DFT results

r²SCAN-D4//ωB97X-D3(BJ) predicts that the gas-phase dissociative electron attachment e⁻ + SiH3Ph → SiH3⁻ + Ph (remark: not checked against measurements) has a thermochemical threshold energy at 0 K of 2.53 eV.